DFT results

tetragonal NbNiAl$_{2}$ (space group P4/mmm) by PET-OMat-S (machine-learned potential) -> volume 14.4 Å³ per atom
monoclinic Cd$_{5}$S$_{3}$Se$_{2}$ (space group C2), neutral S vacancy (site 2 of 2), relative to the pure elements, supercell of 30 atoms by LDA (remark: doubtful: it includes the strain energy of another functional's geometry) -> energy of formation 3.18 eV
tetragonal V$_{3}$Rh$_{2}$Pt (110) surface (space group P4/mmm), 5.7 Å thick layer by HSE (remark: doubtful: it includes the strain energy of another functional's geometry) -> surface energy per unit area 2.79 J/m²
monoclinic Pd$_{2}$Rh$_{2}$Ni (space group Cm) by SevenNet-l3i5 (machine-learned potential) -> bulk elastic modulus 219 GPa
tetragonal CdHgZn$_{2}$S$_{4}$ (space group I$\bar{4}$), neutral Hg vacancy, 32-atom supercell by TPSS (remark: doubtful: the moment doesn't fit the electron count, so bands are partly filled on this k-mesh) -> total magnetization of the cell 1.218 Bohr magnetons, maximum local spin moment 0.182 Bohr magnetons
monoclinic Sc$_{5}$SiS$_{5}$ (space group C2/m), Lu at the Sc position (site 1 of 3), 1 of 20 replaced by r2SCAN+SOC -> electronic DOS in a window of about ±0.4 eV centered on the Fermi energy 0.219 states/eV per atom
trigonal RhCo$_{3}$Pt$_{2}$ (10$\bar{1}$0) surface (space group P$\bar{3}$m1), 4.6 Å thick layer by r²SCAN -> avg. NN distance r$_{NN}$ 2.461 Å, film thickness t from the outermost nuclear positions 3.457 Å, minimum nearest-neighbour distance 2.380 Å
SnZrO3 (space group R-3) by HSE (remark: doubtful) -> electron effective mass m* 0.89 m0
monoclinic Pb$_{2}$ZnO$_{2}$Cl$_{2}$ (space group C2/m) by vdW-DF-cx -> computed VBM–CBM gap 2.47 eV
TaW6Mo (space group P4/mmm), Hf substituting for Ta, 1 in 4 by LDA -> electronic DOS in a window of about ±0.4 eV centered on the Fermi energy 0.429 states/eV per atom
orthorhombic SrCa$_{2}$Ir (space group Cmcm), neutral Sr-on-Ca antisite, relative to the pure elements, supercell of 24 atoms by GGA-PBEsol -> energy of formation 0.28 eV
Ga4Se3S (space group Pmc21), sheet, 1 layer by r2SCAN+D3(BJ) -> computed smallest direct gap 2.635 eV
hexagonal V$_{2}$RhC (space group P6$_{3}$/mmc) by GGA-PBEsol -> minimum optical phonon frequency ω$_{min}$ at the Γ point (imaginary modes negative) 76.61 cm-1
FeSO4F (space group C2/c), Ti substituting for Fe, 1 in 4 by r²SCAN (remark: not the ground state) -> lattice constant a 7.398 Å, b-axis lattice constant 7.098 Å, cell parameter along the c axis 7.389 Å, avg. dopant–NN distance (6 neighbors) 1.923 Å, relative change in volume per atom 1.425 %
monoclinic CuIn$_{2}$Sb$_{2}$ (space group P2$_{1}$/c) by r²SCAN -> volume 24.4 Å³ per atom
trigonal Ir$_{7}$Rh$_{2}$ (11$\bar{2}$0) surface (space group P$\bar{3}$1m), 7.0 Å thick layer by r2SCAN+D3(BJ)+SOC (remark: doubtful) -> electronic DOS in a window of about ±0.2 eV centered on the Fermi energy 1.272 states/eV per atom